DFT results

formula & symmetry & case & functional & remark & result \\
\hline
Cu7Be & Fm-3m & (111) surface & RPBE & - & E$_{ad}$ of H using RPBE -0.214 eV; E$_{ads}$ of CO (RPBE) -0.68 eV; RPBE-calculated ΔE$_{ads}$(H) − ΔE$_{ads}$(CO) 0.47 eV \\
KBa2Pd & P-3m1 & (0001) surface & RPBE & relaxed again to a volume 10% larger than its try's & E$_{ad}$ of H using RPBE -0.26 eV; E$_{ad}$ of S using RPBE -2.334 eV; hydrogen adsorption energy minus sulfur adsorption energy calculated with the RPBE functional 2.07 eV \\
(114)-oriented Pt$_4$Ba$_2$As$_2$P surface & I$\bar{4}$m2 & - & RPBE & - & E$_{ad}$ of H using RPBE -0.12 eV; E$_{ads}$ of CO (RPBE) -1.169 eV; RPBE-calculated ΔE$_{ads}$(H) − ΔE$_{ads}$(CO) 1.05 eV \\
(01$\bar{1}$5)-oriented Nb$_2$HfC$_2$ surface & R$\bar{3}$m & slab: large & RPBE & - & E$_{ad}$ of H using RPBE -1.31 eV \\
(0001)-oriented Hf$_2$AsTe$_2$ surface & R$\bar{3}$m & - & RPBE & - & E$_{ad}$ of H using RPBE 1.12 eV; E$_{ads}$ of OH (RPBE) 1.87 eV; RPBE-calculated ΔE$_{ads}$(H) − ΔE$_{ads}$(OH) -0.75 eV \\
A15 Mo3Sn & Pm-3n & (100) surface & RPBE & - & E$_{ad}$ of H using RPBE -0.73 eV; E$_{ads}$ of OH (RPBE) -0.987 eV; RPBE-calculated ΔE$_{ads}$(H) − ΔE$_{ads}$(OH) 0.26 eV \\
(001)-oriented In$_8$Ag$_3$Ca$_3$ surface & Immm & - & RPBE & - & E$_{ad}$ of H using RPBE 0.07 eV \\
(111)-oriented Ir$_3$Fe surface & Pm$\bar{3}$m & - & RPBE & - & E$_{ad}$ of H using RPBE -0.34 eV; E$_{ad}$ of S using RPBE -2.008 eV; hydrogen adsorption energy minus sulfur adsorption energy calculated with the RPBE functional 1.66 eV \\